Compound & Symmetry & Functional & Remark & Formation energy [eV/atom] \\
\hline
ZrInSn & Cmcm & PBEsol & - & -0.44 \\
Hg2BeTe3 & I4/mmm & MACE-MPA-0 (machine-learned potential) & - & 0.09 \\
GaAl4P2As3 & R3m & PET-OMat-S (machine-learned potential) & - & -0.50 \\
Ca2Ni2O5 & P4/mmm & PBEsol & - & -1.77 \\
Cd6SSe2Te3 & Pmm2 & PET-OMAD-S (machine-learned potential) & - & -0.46 \\
TaTiW2Co8 & P3m1 & PBEsol & - & -0.16 \\
MnPb3O8 & R-3m & rev-vdW-DF2 & - & -1.04 \\
Fe3Mn2Pt4Ni3 & P2/m & HSE06 & not the ground state; doubtful: it includes the strain energy of another functional's geometry & -0.41 \\